Calculated properties

Compound  Case  Theory  Remark  ⁷¹Ga quadrupolar coupling constant C_Q [MHz]  Electric field gradient asymmetry parameter
low-density amorphous InGaZnO4 (5.24 g/cm³)  Ga atom (bonded to 4 O; 3.71 Å from the defect) at an O vacancy holding one H (charge +1; as H on metal; the missing O was bonded to 2 Ga and 2 Zn; nearest metals Ga at 1.8 Å, Ga at 1.9 Å, Zn at 2.6 Å, Zn at 3.3 Å and Zn at 3.6 Å)  r²SCAN  such values missed their lab check; a learned potential made the glass  -11.8  0.23